## tetragonal YNbO$_{4}$, substitutional Te impurity at the Nb site, 25% Te doping
r²SCAN results
remark: doubtful: the cells may differ in a second way, such as a distortion that only some of them made, so their differences needn't come from the stated change
highest spin moment of any atom: 0.195 Bohr magnetons

## CoRhF6 in R-3, (11-20) surface, 5.0 Å film
HSE06 results
highest spin moment of any atom: 3.129 Bohr magnetons

## Cr1 Hf4 N5 in R-3m
HSE06 results
highest spin moment of any atom: 2.417 Bohr magnetons

## double perovskite La$_{2}$FeCoO$_{6}$ in R-3
PBEsol results
highest spin moment of any atom: 3.533 Bohr magnetons

## Fr1 Te2 V1 (0 0 1) in C2/c, film thickness 11.3 Å
v2-sregTM results
highest spin moment of any atom: 2.098 Bohr magnetons

## Cu2 Ge3 O8 (1 0 0) in C2/m, film thickness 9.6 Å
r2SCAN+D3(BJ) results
remark: not the ground state
highest spin moment of any atom: 0.705 Bohr magnetons

## IrCo5 in P-62m, (10-10) surface, 3.8 Å film
HSE06 results
remark: doubtful: the run may have ended in a false, metastable or unconverged electronic or spin state
highest spin moment of any atom: 2.416 Bohr magnetons

## SrMnTeO6 in P312
r²SCAN results
highest spin moment of any atom: 2.636 Bohr magnetons

## Mn2CoAl in F-43m
BLYP+SOC results
highest spin moment of any atom: 2.561 Bohr magnetons
largest orbital moment magnitude on any atom: 0.065 Bohr magnetons

## YbFe2Ge2 in I4/mmm, (100) surface, 3.9 Å film
HSE06 results
remark: doubtful: the result may owe much to the strain of another method's geometry
highest spin moment of any atom: 2.591 Bohr magnetons

## CaLa2RuO6 in P21/c
r2SCAN+D3(BJ)-ATM results
highest spin moment of any atom: 1.305 Bohr magnetons

## Ba1 Mn1 O7 P2 in P-1
r²SCAN results
highest spin moment of any atom: 4.566 Bohr magnetons

## K1 O4 Ru1 in I4$_{1}$/a, substitutional Sr impurity at the K site, site fraction 1/4
r²SCAN results
highest spin moment of any atom: 0.577 Bohr magnetons

## F6 Rh1 Sr1 (11-20) in R-3m, film thickness 3.6 Å
r²SCAN results
highest spin moment of any atom: 0.648 Bohr magnetons

## Cu3 Nb2 O8 in P-1, substitutional In impurity at the Cu site (site 1 of 2), site fraction 1/6
PBEsol results
remark: not the ground state
highest spin moment of any atom: 0.584 Bohr magnetons

## C2 Cr1 N3 Ti4 in R3m, substitutional F impurity at the N site (site 1 of 3), site fraction 1/12
HSE06 results
highest spin moment of any atom: 2.534 Bohr magnetons

## Mn2As2O7 in C2/m, (110) surface, 15.7 Å film
HSE12 results
remark: not the ground state
highest spin moment of any atom: 4.642 Bohr magnetons

## Ca1 O6 V2 in C2/m, substitutional Ge impurity at the O site (site 3 of 3), site fraction 1/18
AM05 results
remark: doubtful: differences from other cells or methods may come from unequal k-meshes, smearings or other settings
highest spin moment of any atom: 0.630 Bohr magnetons

## As1 Ca1 Mn2 N1 in Cmcm
optB88-vdW+U results
highest spin moment of any atom: 4.078 Bohr magnetons

## Ag1 F6 Re1 in R-3
r²SCAN results
remark: doubtful
highest spin moment of any atom: 1.191 Bohr magnetons

## delafossite PtCoO$_{2}$, substitutional Re impurity at the Pt site, site fraction 1/7
r²SCAN results
remark: doubtful
highest spin moment of any atom: 1.214 Bohr magnetons

## Ca2 F8 Rh1 (0 0 1) in C2/m, film thickness 8.5 Å
r²SCAN results
highest spin moment of any atom: 0.623 Bohr magnetons

## Au1 Pd7 in Fm-3m, substitutional Co impurity at the Pd site (next to 2 Au and 10 Pd), 14.3% Co doping
r²SCAN results
highest spin moment of any atom: 2.402 Bohr magnetons

## Hf2 N6 Ti3 V1 in Pm
HSEsol results
highest spin moment of any atom: 1.968 Bohr magnetons